Calculated properties

Compound & Space group & Case & Method & Remark & Result \\
\hline
otherwise H-covered Si(001)-2×1 & - & band of the umbrella of CH3 bonded to Ge (one mode per cell) at the reacting site after the step SiH3CH3(g) → SiH3* + CH3* (at the two atoms of one dimer (bare Ge and bare Ge)), 2.4 nm² cell & rev-vdW-DF2 & not checked against measurements; the product may have lower forms & IR band intensity per simulation cell (electric field along the surface normal) 1.7 km/mol \\
gas-phase dissociative ionization e⁻ + Ge(NMe2)4 → Ge(NMe2)3 + NMe2⁺ (rearranged) + 2 e⁻ & - & - & PBE0-D3(BJ)//ωB97X-D3(BJ) & not checked against measurements & 0 K thermochemical threshold energy 8.79 eV \\
(110)-oriented MgF$_2$ surface & - & ligand transfer F* + AlCl2(CH3) → Cl* + AlFCl(CH3), which hands Cl to a top Mg atom (originally bonded to 5 F), 1.58 nm² cell & HSE06-D3(BJ)//r²SCAN+rVV10 & not checked against measurements; the ligand ends on another atom & net reaction energy including product desorption, relative to the separated reactants 0.06 eV \\
In-Ga-Zn oxide (amorphous, 1:3:6 metal atomic ratio) & - & O atom (bonded to 1 Ga and 2 Zn; 3.24 Å from the defect) at an O vacancy (charge +2; the missing O was bonded to 4 Zn; nearest metals Zn at 2.4 Å, Zn at 2.8 Å, Zn at 3.0 Å, Zn at 3.1 Å and Ga at 3.6 Å) & r2SCAN & not checked against measurements; a learned potential made the glass; includes a lasting rearrangement of the glass; without the cell's charged background, about 0.2 eV higher per unit of positive charge; with the core hole its sign may differ & initial-state O 1s binding energy relative to the average for oxygen in the defect-free film -0.41 eV; initial-state contribution to the O 1s binding energy shift, referenced to the same atom with no defect present -0.16 eV \\
4H-SiC & P63mc & interstitial Rh, 4H polytype, charge +2, spin 1/2, about Cs symmetry, nucleus: Si with 4 C at 1.85 to 1.94 Å, 2.65 Å from the atom with the most spin & PBEsol on HSE06 geometries & the isotropic part lacks core polarization & isotropic hyperfine interaction with the ²⁹Si nucleus -21.6 MHz; silicon-29 dipolar hyperfine coupling constant (A∥ − A$_{iso}$)/2 -1.60 MHz \\
gas-phase ZrF$_4$ + TiCl$_4$ ligand-exchange product complex before dissociation into ZrClF$_3$ and TiCl$_3$F & - & singlet & ωB97X-D3(BJ) & - & Zr–F distance (bond broken in the reaction) 2.22 Å; Mayer bond order of the reaction's scissile Zr–F bond 0.27; Ti–Cl distance (bond broken in the reaction) 4.52 Å; Mayer bond order of the reaction's scissile Ti–Cl bond 0.00; Zr–Cl distance (bond formed in the reaction) 2.33 Å; MBO of the Zr–Cl bond that forms in the reaction 1.09 \\
cubic table salt & Fm-3m & in tension along [100], other stresses relaxed & r2SCAN & - & ρv² of the slowest elastic wave at 9.4% elongation 8.4 GPa; ρv² of the slowest elastic wave at 10% elongation 7.5 GPa \\
cubic gold & Fm-3m & interstitial Au at the dislocation whose line lies at 60° to its 1/2⟨110⟩ Burgers vector, Burgers vector 1/2⟨110⟩, line along ⟨110⟩, glide plane (111), one defect per 8.7 Å of line & r²SCAN on PBEsol geometries & this method missed its lab check in other metals; may not be converged with the cell's size & segregation energy to the dislocation, sign chosen so that positive means attraction 2.04 eV \\